Simulation summary

[RPBE//rev-vdW-DF2] dissociation step *SiH(CH3)3 → *SiH(CH3)2 + *CH3 on Cl/Ru(0001) with 5.9 Cl atoms per nm² already on the surface, supercell area of 1.02 nm² (remark: the barrier may be too high, as the path starts above the reactants' lowest state; only an estimate, as no saddle converged; the clean surface's value is doubtful): ΔE_TS relative to the clean surface (gas-phase reference for both) = -0.21 eV
[rev-vdW-DF2] reaction Rh(C2H4)2(acac)* → Rh(C2H4)(acac)* + C2H4* on Rh(211) precovered with 4.5 Si per nm², 1.78 nm² cell, acac: acetylacetonate (remark: this method missed its lab check on clean surfaces' barriers; it binds differently on the clean surface): ΔE_TS relative to the clean surface (gas-phase reference for both) = 0.27 eV
[RPBE//rev-vdW-DF2] the reaction Ir(C2H4)2(acac)* → Ir(C2H4)2* + acac* on Ir(111) precovered with 15.5 Zn per nm², 1.61 nm² cell, acac: acetylacetonate (remark: the barrier may be far too high, as the path may not begin at the reactant's lowest pose; the saddle is mainly another motion than the bond's breaking; it binds differently on the clean surface): ΔE_TS relative to the clean surface (gas-phase reference for both) = 1.60 eV
[rev-vdW-DF2] reaction Ni(tmeda)Cl2* → Ni(CH3N(CH2)CH2CH2N(CH3)CH3)Cl2* + H* on Ni/Si-terminated NiSi(111) precovered with 2.6 N(CH3)2 per nm², 1.54 nm² cell, tmeda: tetramethylethylenediamine (remark: this method missed its lab check on clean surfaces' barriers; the barrier may be too low, as DFT didn't follow the whole path; it binds differently on the clean surface): ΔE_TS relative to the clean surface (gas-phase reference for both) = 0.92 eV
[optB88-vdW//rev-vdW-DF2] reaction MoO2(acac)2* → MoO2(acac)* + acac* on Mo(110) precovered with 9.1 NH per nm², 1.75 nm² cell, acac: acetylacetonate (remark: the same calculation in rev-vdW-DF2 missed its lab check on clean surfaces' barriers; the layer has a lower arrangement that the search missed; the barrier may be too high, as the path starts above the reactants' lowest state; the layer rearranges into a higher form than its reference, and a lower one may exist; only an estimate, as no saddle converged): ΔE_TS relative to the clean surface (gas-phase reference for both) = 3.49 eV
[optB88-vdW//rev-vdW-DF2] the reaction AlI3* → AlI2* + I* on Al/Sc-terminated Al3Sc(111) precovered with 4.3 N(CH3)2 per nm², 1.16 nm² cell (remark: the same calculation in rev-vdW-DF2 missed its lab check on clean surfaces' barriers; the layer rearranges into a higher form than its reference, and a lower one may exist; it binds differently on the clean surface): ΔE_TS relative to the clean surface (gas-phase reference for both) = 2.08 eV
[optB88-vdW//rev-vdW-DF2] the reaction TiBr* → Ti* + Br* on Al-terminated Al3Ti(110) precovered with 5.7 Al(CH3) per nm², 1.4 nm² cell (remark: the same calculation in rev-vdW-DF2 missed its lab check on clean surfaces' barriers; the layer has a lower arrangement that the search missed; the barrier may be too high, as the path starts above the reactants' lowest state; the saddle has no imaginary mode on a rigid slab; counts from the reactant's rearranged layer; the top may be too high, as its layer is in a higher form than the reactant's; the search may have missed a lower arrangement of the layer): ΔE_TS relative to the clean surface (gas-phase reference for both) = -0.51 eV
[optB88-vdW//rev-vdW-DF2] reaction Cu(dmap)2* → Cu(CH3N(CH3)CH2C(CH3)O)(dmap)* + H* on Al-terminated θ-CuAl2(001) precovered with 15.9 Al per nm², 1.83 nm² cell, dmap: 1-dimethylamino-2-propoxide (remark: the same calculation in rev-vdW-DF2 missed its lab check on clean surfaces' barriers; the clean surface was searched harder than the layer; it binds differently on the clean surface): ΔE_TS relative to the clean surface (gas-phase reference for both) = 0.48 eV
[RPBE//rev-vdW-DF2] Al(CH3)2Cl(ads) → Al(CH3)2(ads) + Cl(ads) on Al3Ta(110) (Al termination, Al precoverage 17.2 nm⁻²), supercell area of 1.4 nm² (remark: the clean surface was searched harder than the layer; the clean surface's value is doubtful): ΔE_TS relative to the clean surface (gas-phase reference for both) = 0.19 eV
[rev-vdW-DF2] reaction Ni(iPr-amd)2* → Ni(iPr-amd)* + iPr-amd* on Al/Ni-terminated NiAl(110) precovered with 2.4 CH3 per nm², 1.64 nm² cell, iPr-amd: N,N'-diisopropylacetamidinate (remark: this method missed its lab check on clean surfaces' barriers; the clean surface was searched harder than the layer; only an estimate, as no saddle converged; it binds differently on the clean surface): ΔE_TS relative to the clean surface (gas-phase reference for both) = 0.07 eV
[r2SCAN+rVV10//rev-vdW-DF2] the reaction Si3H8* → SiH3SiHSiH3* + H* on Si-terminated Mo3Si(110) precovered with 8.9 Si per nm², 1.35 nm² cell (remark: the same calculation in rev-vdW-DF2 missed its lab check on clean surfaces' barriers; the barrier may be too low, as DFT didn't follow the whole path; it binds differently on the clean surface): ΔE_TS relative to the clean surface (gas-phase reference for both) = 1.61 eV
[r2SCAN+rVV10//rev-vdW-DF2] reaction SiHCl3* → SiCl3* + H* on Si-terminated PtSi(011) (axes b < a < c) precovered with 6.3 Cl per nm², supercell area of 1.58 nm² (remark: the same calculation in rev-vdW-DF2 missed its lab check on clean surfaces' barriers; the surface itself rearranges; the clean surface was searched harder than the layer): ΔE_TS relative to the clean surface (gas-phase reference for both) = 1.25 eV